First-principles data

| compound | space group | case | method | remark | surface energy γ [J m⁻²] |
|---|---|---|---|---|---|
| Sr₆RhCu₅As₆ (112̄3) | P6̄2m | - | r2SCAN | - | 0.96 |
| Cd14SiTe16 | I-42m | (101) surface | r2SCAN+rVV10 | may be polar | 0.45 |
| ZnBeO₂ (110) | Pmc2₁ | - | r2SCAN | - | 1.04 |
| K₃B₆O₁₀Br (112̄0) | R3m | - | r2SCAN | - | 1.08 |